clean aluminum (111) surface, ordered monolayer of the phosphonic acid C12H27O3P (R-PO(OH)2 → RPO3H* + ½ H2, R = dodecyl), areal density 3.63 nm⁻², 1-molecule supercell by optB88-vdW on rev-vdW-DF2 geometries (remark: not checked against measurements; noisy by about 0.05 eV) → WF of the uncoated surface 4.23 eV
bare Ir(111), ordered monolayer of the sulfonic acid C4H10O3S (R-SO3H → RSO3* + ½ H2, R = butyl), 3.93 molecules per nm², 1 per cell by rev-vdW-DF2 (remark: not checked against measurements) → WF of the uncoated surface 5.78 eV